Computed values

- perovskite SrTiO3 with 2 Pb for Sr in 8 formula units, one quasi-random cell, stress-free, space group Pm: r²SCAN+rVV10 (remark: not checked against measurements) largest deviation of O from its ideal lattice site 0.14 Å
- anatase-phase TiO₂ in which 1 In and 1 P replace Ti atoms in a cell of 16 formula units, most stable of the arrangements considered, mechanically free, symmetry Pm: r²SCAN+rVV10 (remark: not checked against measurements) largest deviation of O from its ideal lattice site 0.62 Å